* (101)-oriented SiO2 in the alpha-cristobalite phase with 4.9 surface F atoms per nm², etch step (*O)2SiF2 + Cl2(g) → (*O)SiClF2 + *OCl (Cl2 breaking the Si-O back bond; once the site has reacted with 1 HF), 1.63 nm² cell: rev-vdW-DF2//r2SCAN+rVV10 (remark: r2SCAN+rVV10 missed its lab check on barriers; a higher saddle may lie on the way; a lower path may exist) activation barrier (from the adsorbed state) 2.43 eV, transition-state energy (relative to the separated reactants) 2.20 eV, reverse barrier 1.20 eV, overall barrier (largest rise from any state to a later one) 2.43 eV
* Ge(110), with one H on each top Ge atom, etch step (*Ge)(*GeH)2GeF + HF(g) → (*GeH)2GeF2 + *GeH (HF breaking the Ge-Ge back bond), 1.36 nm² cell: HSE06-D3(BJ)//r2SCAN+rVV10 with a ωB97M-V cluster correction (remark: r2SCAN+rVV10 missed its lab check on barriers) activation barrier (from the adsorbed state) 1.95 eV, transition-state energy (relative to the separated reactants) 1.57 eV, reverse barrier 1.59 eV
* Si(100)-2×1 slab with the dangling bond of every dimer atom saturated by one H, reaction Si-H* + B(OiPr)3 → Si-B(OiPr)2* + iPrOH (ligand exchange on a hydrogen-ended surface), 1.18 nm² cell: RPBE//r2SCAN+rVV10 (remark: not checked against measurements) activation barrier (from the adsorbed state) 2.25 eV, transition-state energy (relative to the separated reactants) 2.68 eV, reverse barrier (from the adsorbed products) 0.69 eV, overall barrier (largest rise from any state to a later one, desorption included) 2.68 eV
* (0001) face of β-Si3N4 bearing 6.0 NH2 and 6.0 NH per 100 Å², reaction N-H* + TiCp(NMe2)3 → N-Ti(C5H5)(NMe2)2* + HNMe2 (first ligand exchange), 1.50 nm² cell: rev-vdW-DF2//r2SCAN+rVV10 (remark: r2SCAN+rVV10 missed its lab check on barriers) activation barrier (from the adsorbed state) 1.51 eV, transition-state energy (relative to the separated reactants) 0.81 eV, reverse barrier (from the adsorbed products) 0.02 eV